First-principles data

Calculations on BaNO₃Cl (Pnma, no. 62) with r2SCAN yield an average phonon frequency of the Ba atoms of 82 1/cm, an average phonon frequency of the N atoms of 936 1/cm, an average phonon frequency of the Cl atoms of 158 1/cm and an average phonon frequency of the O atoms of 464 1/cm.

Calculations on LiB₁₃C₂ (Imma, no. 74) with r2SCAN yield an average phonon frequency of the Li atoms of 233 1/cm, an average phonon frequency of the B atoms of 728 1/cm and an average phonon frequency of the C atoms of 807 1/cm.

Calculations on Ba2Ge (Pnma) with r2SCAN yield a mean phonon frequency of 80 1/cm, a Debye temperature Θ_D based on the mean phonon frequency ⟨ω⟩ of 153 K, a width of the widest forbidden frequency range between phonon bands of 0 1/cm, a ZPVE of 14.8 meV per atom and an isochoric specific heat capacity (298 K) of 0.212 kJ/(kg K).

Calculations on Ba₂InMoO₆ (barium indium molybdenum oxide) (I4/mmm, no. 139) with r2SCAN+U yield an average phonon frequency of the Ba atoms of 102 1/cm, an average phonon frequency of the In atoms of 186 1/cm, an average phonon frequency of the Mo atoms of 259 1/cm and an average phonon frequency of the O atoms of 366 1/cm.

Calculations on MnAlIrO₆ (manganese aluminum iridium oxide) (P-31c, no. 163) with r2SCAN+U yield a mean phonon frequency of 414 1/cm, a Debye temperature Θ_D based on the mean phonon frequency ⟨ω⟩ of 795 K, a width of the widest forbidden frequency range between phonon bands of 0 1/cm, a ZPVE of 77.0 meV per atom and an isochoric specific heat capacity (298 K) of 0.432 kJ/(kg K).

Calculations on Ca₃InN₃ (calcium indium nitride) (Cmcm, no. 63) with r2SCAN yield an average phonon frequency of the Ca atoms of 214 1/cm, an average phonon frequency of the In atoms of 141 1/cm and an average phonon frequency of the N atoms of 390 1/cm.

With r2SCAN+rVV10, we obtain for GeTeSe (P1) an average phonon frequency of the Ge atoms of 185 1/cm, an average phonon frequency of the Te atoms of 97 1/cm and an average phonon frequency of the Se atoms of 128 1/cm.

Calculations on Na₄TlIn₃O₈ (sodium thallium indium oxide) (R-3m, no. 166) with r2SCAN yield an average phonon frequency of the Na atoms of 201 1/cm, an average phonon frequency of the Tl atoms of 120 1/cm, an average phonon frequency of the In atoms of 172 1/cm and an average phonon frequency of the O atoms of 383 1/cm.

Calculations on Li6Gd(BO3)3 (P21/c) with r2SCAN yield an average phonon frequency of the Li atoms of 397 1/cm, an average phonon frequency of the Gd atoms of 139 1/cm, an average phonon frequency of the B atoms of 904 1/cm and an average phonon frequency of the O atoms of 475 1/cm.

Calculations on MgMn₃Se₄ (magnesium manganese selenide) (Pmn2₁, no. 31) with r2SCAN+rVV10 yield an average phonon frequency of the Mg atoms of 246 1/cm, an average phonon frequency of the Mn atoms of 162 1/cm and an average phonon frequency of the Se atoms of 140 1/cm.

Calculations on Bi₂LuO₄Br (P4/mmm, no. 123) with r2SCAN yield an average phonon frequency of the Lu atoms of 118 1/cm, an average phonon frequency of the Bi atoms of 116 1/cm, an average phonon frequency of the O atoms of 396 1/cm and an average phonon frequency of the Br atoms of 86 1/cm.

Calculations on CaCrF₆ (calcium chromium fluoride) (R-3, no. 148) with r2SCAN+U yield an average phonon frequency of the Ca atoms of 216 1/cm, an average phonon frequency of the Cr atoms of 384 1/cm and an average phonon frequency of the F atoms of 290 1/cm.

Calculations on In₂HfSe₃ (indium hafnium selenide) (P2₁/m, no. 11) with r2SCAN+rVV10 yield a mean phonon frequency of 106 1/cm, a Debye temperature Θ_D based on the mean phonon frequency ⟨ω⟩ of 203 K, a width of the widest forbidden frequency range between phonon bands of 0 1/cm, a ZPVE of 19.7 meV per atom and an isochoric specific heat capacity (298 K) of 0.226 kJ/(kg K).

Calculations on Cs₂NaLi₂I₅ (cesium sodium lithium iodide) (C2/m, no. 12) with r2SCAN+rVV10 yield an average phonon frequency of the Cs atoms of 53 1/cm, an average phonon frequency of the Na atoms of 125 1/cm, an average phonon frequency of the Li atoms of 278 1/cm and an average phonon frequency of the I atoms of 59 1/cm.

Calculations on Ba₃LaS₄ (barium lanthanum sulfide) (P2/c, no. 13) with r2SCAN+rVV10 yield an average phonon frequency of the Ba atoms of 92 1/cm, an average phonon frequency of the La atoms of 100 1/cm and an average phonon frequency of the S atoms of 194 1/cm.

With r2SCAN, we obtain for cesium cadmium nitrite (CsCd(NO₂)₃) (R3, no. 146) an average phonon frequency of the Cs atoms of 66 1/cm, an average phonon frequency of the Cd atoms of 105 1/cm, an average phonon frequency of the N atoms of 710 1/cm and an average phonon frequency of the O atoms of 424 1/cm.